Calculated properties

monoclinic ordered Na0.5Li0.5CaSb0.5P0.5 (space group Pm, no. 6) / PBEsol (remark: doubtful) / static relative permittivity 11.8
trigonal NaHf2N3 (space group P-3m1, no. 164) / r2SCAN / lattice constant a 3.238 Å / c-axis length 8.315 Å / density ρ 9.280 g/cm3 / average nearest-neighbor distance 2.224 Å / mean interatomic distance between hafnium and its 6 nearest neighbouring atoms 2.228 Å
Zr4FeNi (space group I422) / EAM (force field) (remark: doubtful: it relaxed to a cell whose proportions differ from the given one's by over 8%) / volume per atom 17.9 Å^3/atom
orthorhombic K2PbSb2 (space group Ibam, no. 72) / HSE06 / calculated smallest valence-to-conduction band gap at the same k-point 0.767 eV
rhombohedral ordered Cd0.25Mg0.75S0.25Te0.75 (space group R3m, no. 160) / PET-MAD-S 1.6 (machine-learned potential) / volume per atom 31.0 Å^3/atom
monoclinic Ti2Ta2C3 (space group C2/m, no. 12) / HSE06 / min. optical phonon freq. at Γ (imag. as negative) 144.7 cm^-1
Cd4Hg2S4TeSe (space group P1), +4.5% biaxial strain in the (001) plane / PBEsol0 / calculated band-gap energy 1.40 eV
monoclinic MgBeO2 (space group Cm, no. 8) / PBEsol / volume per atom 9.2 Å^3/atom
tetragonal ordered NiAl0.5Ga0.5 (space group P4/mmm, no. 123) / PET-OMat-S (machine-learned potential) (remark: without LO-TO splitting) / highest optical phonon frequency at Γ 312 cm^-1
cubic Be2Au (space group Fd-3m, no. 227) / SCAN / volume per atom 10.8 Å^3/atom
trigonal ZrVMo (space group P3m1, no. 156) / HSE06 / calculated band-gap energy 0.00 eV
rhombohedral KBe2BO3F2 (space group R32, no. 155) / LDA (remark: doubtful: it includes the strain energy of another functional's geometry) / enthalpy of formation -3.06 eV/atom
tetragonal Rh2NiSb (space group I4/mmm, no. 139) / PBEsol (remark: without LO-TO splitting) / highest optical phonon frequency at Γ 229 cm^-1
orthorhombic ordered La2Se1.5S1.5 (space group Pmc2_1, no. 26) / HSE06 / mean interatomic distance between selenium and its 5 nearest neighbouring atoms 3.070 Å
orthorhombic InAl5As6 (space group C222, no. 21) / PBEsol / volume per atom 23.7 Å^3/atom
monoclinic CdCuVO4 (space group Cm, no. 8) / PBEsol / net magnetization 0.01 Bohr magnetons per atom
SrPbLaTaO6 (space group Cm) / HSE06 / calculated band-gap energy 4.32 eV
CdSnS2 (space group Amm2) / LDA (remark: without LO-TO splitting) / highest optical phonon frequency at Γ 215 cm^-1
triclinic YCuTe2O8 (space group P-1, no. 2) / MACE-MPA-0 (machine-learned potential) (remark: doubtful: it relaxed to a cell whose proportions differ from the given one's by over 8%) / Voigt–Reuss–Hill shear modulus 43.19 GPa / Young's modulus (Voigt–Reuss–Hill average) 111.3 GPa / Poisson's ratio (Voigt–Reuss–Hill average) 0.289 / polycrystalline longitudinal sound velocity 5.152 km/s / transverse elastic wave velocity in the polycrystal 2.807 km/s / Debye temperature ΘD from the average sound velocity 391.3 K
tetragonal Ca2PdN2 (space group I4/mmm, no. 139) / LDA / enthalpy of formation -0.79 eV/atom
monoclinic NiCo5 (space group P2/m, no. 10), constrained to the NiCu5 lattice / PET-OMat-S (machine-learned potential) (remark: without LO-TO splitting) / highest optical phonon frequency at Γ 226 cm^-1
monoclinic CsAuZrF6 (space group C2, no. 5) / PET-MAD-S 1.6 (machine-learned potential) (remark: without LO-TO splitting) / highest optical phonon frequency at Γ 578 cm^-1
cubic RbTaF3 (space group Pm-3m, no. 221) / r2SCAN / DOS near EF (about ±0.2 eV) 1.123 states/eV per atom
orthorhombic RuCo5 (space group Cmmm, no. 65) / r2SCAN (remark: without LO-TO splitting) / highest optical phonon frequency at Γ 279 cm^-1